First-principles data

At the WC level, a sheet of TeSe2 shows an electron affinity of 3.9 eV.

According to r2SCAN+D3(BJ), the (110) surface of CsRb4Br5 (space group I4/mmm) (13.9 Å film) has an electron affinity of 1.1 eV.

At the optB88-vdW level, Lu₂Te₃ (112̄0) (space group R3̄, #148) (14.6 Å thick film) shows an electron affinity of 4.6 eV.

According to SCAN+rVV10, Ba₂SeH₂ (101̄1) (space group P3̄m1, #164) (10.4 Å thick film) has an electron affinity of 0.6 eV.

At the PBEsol level, the (11-20) surface of InGa3BP5 (space group R3m) (5.7 Å film) (remark: doubtful: the cells may differ in a second way, such as a distortion that only some of them made, so their differences needn't come from the stated change) shows an electron affinity of 4.8 eV.

According to r2SCAN+rVV10, a neutral Cl vacancy (4-fold site) in a sheet of LiZnCl3 (40-atom cell) (remark: doubtful) has an electron affinity of 3.8 eV.

At the mBEEF level, an ultrathin sheet of SnSSe (space group C2/c, #15) (3-layer) shows an electron affinity of 5.3 eV.

At the HSE06 level, the (100) surface of Y4Ga2O (space group I4/mmm) (4.5 Å film) (remark: doubtful: this k-mesh is coarse for a metal) shows an electron affinity of 2.4 eV.